First-principles data

Q: What does RPBE give for C diffusion along the Σ11 (332)[1-10] symmetric tilt grain boundary in bcc Mo (remark: the same calculation in r2SCAN missed its lab check)?
A: The interstitial C migration energy along [1-10] is 2.03 eV and the interstitial C migration energy along [11-3] is 1.18 eV.

Task: estimate the r²SCAN result for C diffusion along the Σ5 (310)[001] symmetric tilt grain boundary in bcc W (remark: this method missed its lab check).
Answer: interstitial C migration energy along [001] 2.00 eV and interstitial C migration energy along [1-30] 2.06 eV

Task: estimate the GGA-PBEsol result for C diffusion along the coincidence interface of Ru(0001) with N-terminated WC-type TaN(0001) (matched at 16:13 surface cells, rotated by 13.9°, TaN strained by 2.2% and 2.2%) (remark: the same calculation in r2SCAN missed its lab check; an idealized interface).
Answer: interstitial C migration energy along [2-1-10] 1.65 eV and interstitial C migration energy along [01-10] 1.65 eV

Q: What does RPBE give for C diffusion along the coincidence-site-lattice interface between Ru(0001) and Ti-terminated TiN(111) (lattices matched 16:13 by surface cells, in-plane rotation 13.9°, TiN lattice strained to fit by 0.3% and 0.3%) (remark: the same calculation in r2SCAN missed its lab check; an idealized interface)?
A: The interstitial C migration energy along [2-1-10] is 2.34 eV and the interstitial C migration energy along [01-10] is 2.34 eV.